Simulation summary

According to r2SCAN+rVV10, Gd2Te5 (No. 63) has a formation energy of -1.23 eV/atom.
At the r2SCANh level, Zn4Ti5SnO16 (No. 8) shows a theoretical band gap of 3.72 eV.
According to DFT-r2SCAN, Hf3Pd2PtGa3 (No. 174) has a net magnetic moment of 0.00 μB/atom.
According to r2SCAN+rVV10, Mg3Cd2Te5 (No. 160) has a shear modulus of 13 GPa and a Young's modulus of 36 GPa.
According to r2SCANh, Ca24Ti3SnO32 (No. 221) has a net magnetic moment of 0.00 μB/atom.
At the DFT-PBEsol level, Pd7Se2 (No. 14) shows a formation energy of -0.18 eV/atom.
At the r2SCAN+rVV10 level, Zn3TeS2 (No. 119) shows a net magnetic moment of 0.00 μB/atom.
According to r2SCAN+rVV10, Zn16Te4Se12Cl (No. 160) (nonmagnetic calculation) has a density of 5.36 g/cm³, a cohesive energy of 2.80 eV/atom and a states at Fermi level of 0.255 per eV per atom.
At the r2SCAN+rVV10 level, CaAuIn (No. 62) shows a net magnetic moment of 0.00 μB/atom.
According to DFT-r2SCAN, a neutral Ga vacancy in MnGa2S4 (I-4) (Ga-rich) has a formation energy of 4.30 eV.
At the r2SCAN+rVV10 level, PrSbO4 (No. 14) shows a formation energy of -2.60 eV/atom.
At the DFT-HSE06 level, La8Ti8Sb7AsO48 (No. 149) shows a theoretical band gap of 4.68 eV.
At the DFT-r2SCAN level, Ag2SiTe2S (No. 36) shows a volume of 27.0 Å³/atom.
At the DFT-r2SCAN level, Sr4Hg3Sb (No. 139) shows a volume of 31.9 Å³/atom.
According to DFT-r2SCAN, NiAg40Au15 (No. 1) has a volume of 17.3 Å³/atom.
According to DFT-r2SCAN, AgCuHgSiS4 (No. 82) has a volume of 20.7 Å³/atom.
At the DFT-r2SCAN level, a neutral Pt vacancy in UPt8 (I4/mmm) shows a change of the net moment by a vacancy of 0.00 μB.
At the DFT-r2SCAN level, the (11-20) face of Zr5Al3C (No. 193) shows a work function of 4.42 eV.
According to DFT-r2SCAN, La5Te4I (No. 166) has a bulk modulus of 54 GPa.
At the r2SCAN+rVV10 level, TiO(SO4) (No. 15) shows a formation energy of -2.27 eV/atom. Experiment gives TiO(SO4) (phase not stated) a formation enthalpy of -1637 kJ/mol (298 K).
According to r2SCAN+rVV10, Ba2CdTe3 (No. 62) has a formation energy of -1.59 eV/atom.
According to r2SCAN+U+rVV10, NiS2O6F2 (No. 148) has an exfoliation energy of 12.62 meV/Å².
At the DFT-r2SCAN level, In12RuV3O28 (Imm2) shows a largest atomic moment of 1.35 μB, a magnetisation of 0.00 T and a lead of parallel spins over the best other order of -5 meV per magnetic atom.
At the r2SCAN+rVV10 level, PbPr2Se4 (No. 122) shows a density of 7.22 g/cm³ and an energy above competing phases of 19 meV/atom. In experiments on PbPr2Se4 (cubic, I-43d), the density is 7.3531 g/cm³ (X-ray density).
At the DFT-r2SCAN level, MoBe8Sn4Si3P16 (No. 82) shows a volume of 18.5 Å³/atom.
According to DFT-r2SCAN, Nb4SiB (No. 124) has a volume of 15.0 Å³/atom.
At the r2SCAN+rVV10 level, the (001) face of ScGa7N8 (No. 8) shows a surface energy of 1.92 J/m2.
According to r2SCAN+rVV10, SrLa3Te4 (No. 65) has a formation energy of -1.86 eV/atom.
According to DFT-r2SCAN, Lu2IrIn (No. 225) has a formation energy of -0.68 eV/atom.
According to rev-vdW-DF2, Nb3SeI3Br4 (P3m1) has a volume of 28.1 Å³/atom.
At the DFT-r2SCAN level, MnAu4 (I4/m) shows a largest atomic moment of 4.29 μB, a magnetisation of 0.60 T, a size of the spin polarisation at Fermi level of 6 % and a lead of parallel spins over the best other order of 55 meV per magnetic atom. Measurements on it find an ordered moment of 4.15 μB (for Mn) and a saturation moment per atom of 0.83 μB (Ni4Mo type, extrapolated to 0 K).
According to DFT-r2SCAN, CsMn4S8 (No. 166) has a volume of 26.6 Å³/atom.